{"compound": "4H-SiC", "space_group": "P63mc", "system": "interstitial W, 4H polytype, charge +3, spin 1/2, about Cs symmetry, nucleus: C with 4 Si at 1.83 to 1.90 Å, 3.94 Å from the atom with the most spin, mean of 2 alike", "method": "HSE06", "isotropic ¹³C hyperfine coupling a [MHz]": 14.5, "axial ¹³C hyperfine coupling b (A∥ = a + 2b) [MHz]": 1.78, "net spin on the atom (in its Voronoi cell) [electrons]": 0.016, "net s spin on the atom (in its PAW sphere) [electrons]": 0.002, "net p spin on the atom (in its PAW sphere) [electrons]": 0.009}